C dangling bond (backed by three Si) near the interface of nitrided SiO2 on 4H-SiC(11-20), 4H-SiC side, 0.8 Å from interface no. 1 / HSE06 (remark: one site in one model; this method failed its lab check) / ε(0/-1) − E_VBM, 4H-SiC: 1.62 eV / EC − E(0/-1) for 4H-SiC: 1.52 eV / (0/-1) charge transition level above the VBM of amorphous SiO2: 4.15 eV / CTL (0/-1) depth below the a-SiO2 CBM: 3.32 eV